Calculated properties

compound	system	theory	mean Born effective charge of Ca [e]	mean Born effective charge of Zr [e]	mean Born effective charge of O [e]
Ca-doped polar orthorhombic ZrO2 (Pca2₁) with Ca on 3.12% of cation sites and charge-compensating vacancies on 1.56% of O sites	(111)-oriented film at -2% biaxial strain, single Zr31CaO63 special quasirandom structure	r²SCAN+rVV10	2.58	5.35	-2.67